When a Zn atom (neighbours O at 1.93, 2.06, 2.07 and 2.08 Å; nearest metal In at 3.06 Å; 3.12 Å from the defect) at an O vacancy holding one H (charge 0; as H on metal; the missing O was bonded to 2 In and 2 Zn; nearest metals Zn at 1.9 Å, In at 2.3 Å, In at 2.3 Å, Zn at 2.5 Å and Zn at 3.1 Å) in amorphous In-Ga-Zn oxide (In:Ga:Zn = 3:1:1) is calculated with r2SCAN meta-GGA (remark: a learned potential made the glass; it may ionize in a larger cell; this form is never the stable one in HSE06), the l = 0 component of the spin population in the atom's PAW augmentation sphere is 0.018 electrons, the p component of the local spin magnetization in the PAW sphere is 0.012 electrons and the atomic d spin population ρd within the PAW radius is 0.007 electrons.
When Si–N bond cleavage in the silicon nitride cluster model Si(NHSiH3)2(NH2)-NHSiH3 by HF with H3PO4 in aqueous solution (associative mechanism, 3 additional explicit waters, preformed etchant complex at 1 mol/L) is calculated with ωB97M-V/SMD//B3LYP-D4 (remark: this method missed its lab check), the electronic energy of the entrance-channel complex relative to the separated-reactant asymptote is -73.0 kJ mol⁻¹, the ΔE_elec of TS1 (Si–F formation, H transfer) vs. separated reactants is -58.1 kJ mol⁻¹, the electronic energy change from the separated reactants to the first intermediate (adduct) is -125.0 kJ mol⁻¹, the electronic energy of TS2 (H transfer) relative to the separated reactants is -117.6 kJ mol⁻¹, the relative electronic energy of the second intermediate (adduct, separated reactants set to zero) is -133.7 kJ mol⁻¹ and the TS3 electronic energy (Si-N bond breaks, vs. free reactants) is -106.3 kJ mol⁻¹.
We ran r2SCAN meta-GGA on the N–N complex (N_O–N_O) in rhombohedral LaAlO3 (charge +1, C1 symmetry, local vibrational mode: the only one found about its light atoms, mainly a stretch of N-N) and found that its fraction of the mode's kinetic energy on one of the two N atoms of the defect is 0.51, its proportion of the vibrational mode's kinetic energy carried by the other atom of the defect's N pair is 0.47, its fraction of the mode's kinetic energy on one Al atom 1.85 Å from the defect N atom is 0.02 and its vibration angle from the c-axis for one of the two defect N atoms is 35 °.
We ran HISS on a regular O atom (as a self-trapping site) near the interface of amorphous Al2O3 on amorphous InGaZn4O7 (within a-InGaZn4O7, 2.5 Å beyond interface 2, first shell of 3 In) (remark: one site in one model; shallow levels aren't counted) and found that its stable defect charge from VBM to CBM of amorphous InGaZn4O7 is 0.00 e.
When Ge (Fd-3m) with S on 0.781% of the Ge sites (3.4×10²⁰ cm⁻³) (periodic array of neutral dopants, at the undoped r2SCAN lattice, no spin-orbit coupling, conduction band edge taken at L) is calculated with LAK on r²SCAN geometries (remark: not checked against measurements; its carriers are neither clearly free nor bound), the VBM energy of the doped crystal relative to the pristine VBM, after alignment at the host cores is -0.052 eV, the unfolded spectral weight of the valence band maximum is 97 %, the S-projected weight of the valence-band edge is 0.7 %, the CBM energy of the doped crystal relative to the pristine CBM, after alignment at the host cores is 0.000 eV, the Bloch spectral weight of the CB edge is 89 % and the sulfur character of the conduction band edge is 0.8 %.
We ran r²SCAN+rVV10 on the reaction Ti-O + NH3 → Ti-NH2 + H-O of one molecule with one Ti-O bond in amorphous TiSi2O6 network (attack on Ti bonded to 5 O, cleaving one typical 1.79 Å bond to O that bridges 2 Ti at 120°) (remark: barely checked against measurements; a learned potential made the glass; other bonds change too; probably about 0.2 eV too low, to judge by coupled cluster on molecules; the search is unsure in glasses with a metal; the attacked bond doesn't fully break; a higher saddle may lie on the way) and found that its barrier height from the molecule's lowest-energy configuration adjacent to the bond is 1.68 eV.
We ran PBE0-D3(BJ)//ωB97X-D3(BJ) on the gas-phase protolysis Al(CH3)3 + CH3SH → Al(CH3S)(CH3)2 + CH4 and found that its enthalpy change from reactants to products at 298 K is -115.6 kJ mol⁻¹.
When Zr-doped InGaZnO4 (R3m, 4% of Zn sites, 4.9×10²⁰ cm⁻³) (crystalline, Ga and Zn in distinct layers, ordered neutral dopants, lattice constants fixed at pristine r2SCAN values, SOC neglected) is calculated with LAK on r²SCAN geometries (remark: not checked against measurements), the Fermi level position above the CBM is 1.087 eV.
We ran r²SCAN+rVV10 on a pair of Cl-on-Se defects facing each other across a suspended 2H-WSe2 monolayer (remark: a lower bound, as the guest's own compounds aren't counted; not checked against measurements) and found that its neutral defect formation energy (W-rich, Cl from Cl2 gas) is -0.03 eV and its neutral defect formation energy (Se-rich, Cl from Cl2 gas) is 1.59 eV.
When a C atom (in C3H9Si; bonded to 3 H and Si; one of 3 alike) of reacted SiMe3Cl (split into C3H9Si (on O) and Cl (with no bond to the surface)) on amorphous Ta2O5 with 4.7 OH groups/nm² (adsorbate coverage of 0.79 per nm²) is calculated with PBEsol ΔSCF on r²SCAN+rVV10 geometries (remark: not checked against measurements; one small patch, and a learned potential made the glass; the surface is metastable, as it has a lower form; other products may be lower), the core-level shift (CLS) of C 1s relative to the C atom with 3 H and one Si as nearest neighbors in the free Me3SiCl molecule is -1.96 eV.
We ran rev-vdW-DF2 on the band of the twist of CH2 bonded to C and Ir (mixed with the wag of CH2 bonded to C and Ir; wag of CH2 bonded to two C; one mode per cell) at the reacting site after the step Ru(EtCp)2 → C14H17Ru* + H* (Ru(EtCp)2 dissociates at a C-H bond of an ethyl's CH3) on pristine Ir(111) (cell area 1.0 nm²) (remark: not checked against measurements; the product may have lower forms) and found that its IIR per cell (E ⊥ surface) is 0.4 km/mol.
We ran r²SCAN+rVV10 + harmonic transition-state theory on rescaled r²SCAN geometries and vibrations on Cl migration by the interstitial mechanism in Ni2Si (Pnma) (in the fastest direction, along [010], under 1 bar of Cl2, as if the solution stayed dilute and no compound formed) (remark: not checked against measurements; the small cell strains the interstitial, raising its energy; the small cell strains the saddle, raising its energy; an unconverged hop may be higher) and found that its base-10 logarithm of the permeability in atoms per meter per second at 100 °C is -71.6, its base-10 logarithm of the permeability in atoms per meter per second at 400 °C is -31.9 and its base-10 logarithm of the permeability in atoms per meter per second at 800 °C is -13.4.
We ran HSE06 on r²SCAN geometries on an O atom (bonded to 1 Ga and 2 Zn; 2.70 Å from the defect) at an O vacancy holding one H (charge -1; as H on metal; the missing O was bonded to 1 In and 2 Zn; nearest metals Zn at 1.6 Å, Zn at 1.8 Å, In at 1.8 Å, In at 2.8 Å and Zn at 2.8 Å) in In-Ga-Zn oxide (amorphous, 1:1:4 metal atomic ratio) (remark: such values missed their lab check; a learned potential made the glass; metals trap two of the electrons, and in HSE06 such forms are almost never as stable as charge +1) and found that its ¹⁷O QCC (C_Q) is 5.13 MHz.
When a gain peak (mostly the umbrella of CH3 bonded to Pt) in the infrared difference spectrum (after less before, reacting groups only, field normal to the surface, 20 cm-1 line width) of the step Pt(MeCp)Me3 → C9H15Pt* + H* (Pt(MeCp)Me3 dissociates at a C-H bond of the ring's methyl) on pristine Ru(0001) (cell area 1.0 nm²) is calculated with r²SCAN+rVV10 (remark: not checked against measurements; the product may have lower forms), the integrated absorption intensity A gained per cell, as for one IR line of equal height is 28 km/mol.
We ran B3LYP-D4/C-PCM with no outer waters on the aqueous [Ba(C2O4)(H2O)8] complex (tricapped trigonal prismatic, singlet, ligand bound by 1 carboxyl O; ligand, in any protonation state: oxalate) and found that its E_ZPE is 559.5 kJ mol⁻¹.
When the gas-phase dissociative ionization e⁻ + NbF5(OMe2) → NbF4(OMe2) + F⁺ + 2 e⁻ is calculated with r²SCAN-D4//ωB97X-D3(BJ) (remark: not checked against measurements), the thermochemical threshold Eth(0 K) is 23.20 eV.
When an In atom (bonded to 4 O and 1 H; to 5 O without the defect; 1.84 Å from the defect) at an O vacancy holding one H (charge +1; as H on metal; the missing O was bonded to 2 In and 2 Zn; nearest metals Zn at 1.8 Å, In at 2.0 Å, In at 2.5 Å, Zn at 2.7 Å and In at 3.5 Å) in In-Ga-Zn oxide (amorphous, 2:1:3 metal atomic ratio) is calculated with r2SCAN meta-GGA (remark: not checked against measurements; a learned potential made the glass; without the cell's charged background, about 0.2 eV higher per unit of positive charge; with the core hole its sign may differ), the initial-state In 1s binding energy relative to the average for indium in the defect-free film is 0.70 eV and the In 1s binding energy shift in the initial-state approximation, relative to the same atom without the defect is 0.28 eV.
We ran HSE06 on r²SCAN geometries on an O atom (bonded to 1 In and 2 Ga; 3.38 Å from the defect) at an O vacancy holding two H (charge +2; as one H on metal and a hydroxyl; the missing O was bonded to 2 In and 1 Ga; nearest metals Ga at 1.9 Å, In at 2.2 Å, In at 2.2 Å, In at 3.4 Å and In at 3.7 Å) in In-Ga-O in the amorphous phase (In:Ga at. ratio 2:1) (remark: such values missed their lab check; a learned potential made the glass) and found that its ¹⁷O QCC (C_Q) is 4.49 MHz.
When Si on C's site next to interstitial H in 4H-SiC (P63mc) (on the hexagonal site of C, net spin 0 μB at charge +1 and 1 μB at charge 0, in a metastable form at charge +1) is calculated with DD-r²SCAN (remark: one charge is never the lowest (negative U); from an extrapolated curve; such values missed their lab check), the E_rel (q = 0, from the q = +1 geometry) is 1.55 eV.
We ran r²SCAN+rVV10//rev-vdW-DF2 on RuF5(ads) → RuF4(ads) + F(ads) over F-precovered (10.3 per nm²) Ru/Si-terminated RuSi(110) of the CsCl type (surface cell area 0.97 nm²) (remark: the same calculation in rev-vdW-DF2 missed its lab check on clean surfaces' barriers; the layer has a lower arrangement that the search missed; the surface itself rearranges; counts from the reactant's rearranged layer; the top may be too high, as its layer is in a higher form than the reactant's; the search may have missed a lower arrangement of the layer; may include a further rebuilding of the surface; the layer is metastable; any barrier to entering the layer is left out; no saddle was found on the path) and found that its apparent barrier along the proposed path, referenced to the gas-phase reactant is -4.64 eV.
When an In atom (bonded to 6 O at 2.13 to 2.39 Å) in In-Ga-Zn oxide (amorphous, 1:1:2 metal atomic ratio) (pristine, quenched model 8) is calculated with r²SCAN with semicore states (remark: such values missed their lab check, which had only other elements; a learned potential made the glass), the ¹¹⁵In quadrupolar coupling constant C_Q is 139 MHz.
We ran DD-PBE0 on HSE06 geometries on a Co dopant on a Ge site (Co_Ge) in rutile GeO2 (charge -2, spin 3/2, about D2h symmetry, nucleus: Co with 6 O at 2.01 Å, part of the defect and with the most spin) (remark: transition-metal guests' couplings missed their lab check; the orbital term is left out, and may be large) and found that its ⁵⁹Co Fermi contact coupling constant is -172 MHz and its axial part (A∥ − A_iso)/2 of the ⁵⁹Co hyperfine coupling is -32.8 MHz.
When V_O + H near the Al2O3/GaN(0001) interface (interface 1 between GaN (Ga face, (0001)) and amorphous Al2O3, 2.7 Å into the Al2O3) is calculated with r2SCAN meta-GGA (remark: one site in one model; the carrier is trapped on other atoms nearby; not checked against measurements), the energy gain on capture of a free H atom (positive if bound) without change of the charge state +1 is 3.00 eV.
We ran PBEsol (partly with r²SCAN force constants) + T-matrix and Boltzmann transport on a Cr dopant on an Al site (Cr_Al) in B3 AlAs (defect conc. 1E20/cm3, q = -1, 4 unpaired e⁻, excl. free-carrier scattering) (remark: the same calculation in r2SCAN missed its lab check on dopants that give free carriers; leaves out scattering by the defect's spin or reorientation; from a small supercell, whose images affect the defect strongly; sensitive to a small gap between the defect's levels) and found that its κL (300 K, defect mass perturbation only) is 61.2 W m-1 K-1.